amorphous Ge–As–Sb–Se (8 at.% Ge, 8 at.% As, 5 at.% Sb and 79 at.% Se); r²SCAN+rVV10 (remark: a learned potential made the glass); mass density 4.403 g/cm^3; Young's modulus (Y) 14.096 GPa; ⟨CN⟩ 2.304; bond length (mean) 2.418 angstrom; energy of formation -0.039 eV/atom